compound	symmetry	theory	remark	direct optical absorption onset E_onset at 1 μm⁻¹ [eV]	computed excess of the optical onset over the energy gap [eV]	direct optical absorption onset E_onset at 10 μm⁻¹ [eV]	optical absorption coefficient for vertical transitions at a wavelength of 589 nm [per μm]	theoretical maximum power conversion efficiency of a 0.5 μm thick solar cell from direct absorption [%]
monoclinic CaHAsO₄	P2/c	r²SCAN shifted to the HSE06 gap	-	5.68	0.11	6.97	0.00	0.0
orthorhombic Sc₂MgS₄	Pnma	r²SCAN shifted to the HSE06 gap	-	3.19	0.40	3.46	0.00	3.3
rhombohedral AcFrS₂	R-3m	r²SCAN+rVV10 shifted to the HSE06 gap	-	3.62	0.11	3.96	0.00	0.8
orthorhombic Sr₂BN₂H	Pnma	r²SCAN shifted to the HSE06 gap	-	4.40	0.32	4.57	0.00	0.0
Ba2MoO5	Pna21	r²SCAN shifted to the HSE06 gap	-	4.27	0.09	4.57	0.00	0.0
barite-type EuSO₄	-	r²SCAN shifted to the HSE06 gap	-	4.69	0.49	5.23	0.00	0.0
monoclinic K₂AlCO₇P	P2₁/m	r²SCAN shifted to the HSE06 gap	-	7.94	1.00	8.90	0.00	0.0
orthorhombic Li₂Si₂O₅	Ccc2	r²SCAN shifted to the HSE06 gap	-	7.49	0.36	8.98	0.00	0.0
monoclinic CaCsPS₄	P2₁/m	r²SCAN+rVV10 shifted to the HSE06 gap	-	4.19	0.40	4.61	0.00	0.0
monoclinic Tb₃ONSe₂	C2/m	r²SCAN shifted to the HSE06 gap	4f levels left out	3.26	0.32	3.54	0.00	2.7
orthorhombic AlYO₃	Cmcm	r²SCAN shifted to the HSE06 gap	-	6.27	0.53	7.20	0.00	0.0
Sr3ZnNiO6	R-3c	r²SCAN+U shifted to the HSE06 gap	-	3.26	0.12	3.45	0.00	2.4